Q: What does a test of r²SCAN+U's magnetic order (no splitting calculated) give for FeTiO3F in #4 (remark: not an altermagnet)?
A: The mean altermagnetic splitting in HSE06 is 0.000 eV.

Q: What does a test of r²SCAN's magnetic order (no splitting calculated) give for BiRuO4 in #60 (remark: not an altermagnet)?
A: The mean altermagnetic splitting in HSE06 is 0.000 eV.